Q: What does an optimally tuned hybrid (PBE-based) give for monoclinic Al2Cd2O5 (Cc)?
A: The tuned fraction of short-range exact exchange is 26.5 % and the spatial spread of the Wannier orbital on which the hybrid functional is tuned is 1.03 Å².

Q: What does an optimally tuned hybrid (PBE-based) give for cubic SnIrTa (F-43m)?
A: The tuned fraction of short-range exact exchange is 13.8 % and the spatial spread of the Wannier orbital on which the hybrid functional is tuned is 5.50 Å².

Task: estimate the an optimally tuned hybrid (PBE-based) result for Li12Cu10Te11 (P1).
Answer: tuned fraction of short-range exact exchange 35.3 % and spatial spread of the Wannier orbital on which the hybrid functional is tuned 3.00 Å²

Task: estimate the an optimally tuned hybrid (PBE-based) result for monoclinic Cd12Hg5GeSe6S12 (Cm).
Answer: tuned fraction of short-range exact exchange 29.4 % and spatial spread of the Wannier orbital on which the hybrid functional is tuned 3.04 Å²